Simulation summary

hcp gold (-0.5% uniaxial strain parallel to [11-20]) was studied in HSE06 hybrid DFT (remark: doubtful: the k-mesh, or the interpolation on it, may be too coarse; without LO-TO splitting), where its highest phonon wavenumber at q = 0 (without LO–TO splitting) equals 143 cm-1.
TaRhCo4 (F-43m) was studied in PBEsol+SOC, where its D(E) averaged from about 0.2 eV below to about 0.2 eV above EF equals 1.619 states/eV per atom, its maximum local spin moment equals 1.298 μB and its highest atom-resolved orbital moment mL in absolute value equals 0.076 μB.